Calculated properties

r2SCAN+rVV10 predicts that Im-3m Na(100) on top of Pnma MoO3(100) has a smallest cross-interface atomic separation of 2.20 Å and a potential step due to the interface dipole of -3.92 eV.
r2SCAN+rVV10 predicts that Fm-3m Cu(111) on top of P-3m1 CaCd2Sb2(0001) has a smallest cross-interface atomic separation of 2.57 Å and a potential step due to the interface dipole of 1.10 eV.